Computed values

WSi<sub>2</sub> (I4/mmm), C11b, tension ∥ [110], all other σ<sub>ij</sub> = 0 / DFT (PBEsol) (remark: the same calculation in r2SCAN missed its lab check; in r2SCAN an instability sets in before the peak) / ideal strength in tension (first peak of the true stress vs. strain curve) 43.8 GPa
Ru(0001) surface with a 1/4 ML p(2×2) oxygen adlayer in hcp hollow sites, N atom (in H3N2; bonded to H and N, and to 2 Ru of the surface) of the adsorbed product of the step N2H4 → NHNH2* + H* (N2H4 dissociates at a bond to H), adsorbed at a surface density of 0.99 × 10¹⁴ per cm² / RPBE ΔSCF on r²SCAN+rVV10 geometries (remark: not checked against measurements; the product may have lower forms) / N 1s core-level shift (CLS) referenced to N with 2 H and one N as neighbors in the free N<sub>2</sub>H<sub>4</sub> molecule, with the surface's pre-adsorption work function added -1.53 eV